When the (10-10) surface of Y3PdAl3Si2 (P-62m) (11.8 Å film) is calculated with mBEEF, the density of states within about 0.2 eV of the Fermi level is 0.255 states/eV per atom.
We ran PBEsol on LaGa2Ge2 (P-3m1) and found that its lowest optical phonon at the zone centre (negative if imaginary) is 73.70 cm⁻¹.
We ran r²SCAN on a neutral Ge-on-S antisite defect (site 1 of 2) in ordered GeS0.5Se0.25Te0.25 (R3m) (supercell size: 32 atoms, reference: pure elements) and found that its formation energy is 1.70 eV.
We ran rVV10 on a Si-on-S substitution (site 1 of 8) in AsS2 (P21) (substituted fraction x = 1/16) and found that its substitution energy is 2.11 eV.
When the ordered In0.5Al0.5P0.75As0.25 (11-20) surface (P3m1) (slab thickness = 10.1 Å) is calculated with mBEEF, the ionization energy is 5.84 eV.
When the PbBrI (010) surface (Pnma) (slab thickness = 11.2 Å) is calculated with HSEsol, the calculated smallest direct gap is 3.345 eV.
When Ag2PbBr4 (C2/m) is calculated with r²SCAN (remark: doubtful: it includes the strain energy of another functional's geometry), the formation energy is -0.78 eV per atom.
When BaSbAs (P21/m) is calculated with HSE06 (remark: doubtful: it includes the strain energy of another functional's geometry), the formation energy is -0.88 eV per atom.